DFT results

| crystal | symmetry | system | experiment | theory | remark | ionization energy [eV] |
|---|---|---|---|---|---|---|
| Ga4P2AsSb | R3m | (11-20) surface, 4.1 Å film | - | DFT-PBE | - | 5.29 |
| Cd1 Mg1 O3 Zn1 | Cm | (010) face, 5.0 Å thick layer | - | HSE06@PBE | - | 6.91 |
| tungsten(IV) selenide (WSe<sub>2</sub>) | - | point defect v<sub>W</sub><sup>0</sup> in a sheet, 36-atom supercell | - | DFT-HSE06 | doubtful | 5.23 |
| Pt1 S2 Se2 Sn1 | - | two-dimensional crystal | - | DFT-r2SCAN | - | 5.78 |
| SnSiO4 | Pmn21 | (100) surface, 8.9 Å film | - | HSE06@PBE | - | 7.80 |
| brookite (titanium(IV) oxide) | - | (010) face, 13.8 Å thick layer | TiO2 (phase not stated): ionisation energy 7.3 eV | DFT-HSE06 | - | 8.81 |
| YScInN3 | P3m1 | (11-20) surface, 6.7 Å film | - | DFT-HSE06 | - | 4.31 |
| Sb2Te3 | Pnma | sheet, 2 layers | - | revPBE+D3(BJ) | - | 4.42 |
| rutile HfO2 | P42/mnm | (001) surface, 6.4 Å film | - | DFT (LDA) | - | 6.77 |
| polar orthorhombic zirconium(IV) oxide | - | (100) face, 10.6 Å thick layer | - | HSE06@PBE | - | 8.33 |
| rock-salt calcium monoselenide | Fm-3m | (001) face, 17.9 Å thick layer | - | HSE06@PBE | - | 5.39 |
| aluminium monoselenide (AlSe) | C2/m | two-dimensional crystal, 4-layer | - | DFT-r2SCAN | - | 5.10 |
| Mg3 O4 Zn1 | C2/m | (010) face, 6.0 Å thick layer | - | DFT-PBEsol | - | 4.82 |
| Cu1 Li1 S1 | P6<sub>3</sub>/mmc | (11-20) face, 3.9 Å thick layer | - | revPBE+D3(BJ) | - | 3.95 |
| Ge1 O3 Pt1 | Cc | (010) face, 11.7 Å thick layer | - | DFT-PBEsol | - | 5.83 |
| gamma-tin difluoride | P4<sub>1</sub>2<sub>1</sub>2 | (001) face, 12.4 Å thick layer | - | DFT (LDA) | - | 5.93 |